NaNb13O33 [C2/m] by r2SCAN meta-GGA -> bulk modulus 164 GPa
Sc<sub>8</sub>Zr<sub>2</sub>In [C2/m, monoclinic] by r2SCAN meta-GGA -> bulk modulus 60.8 GPa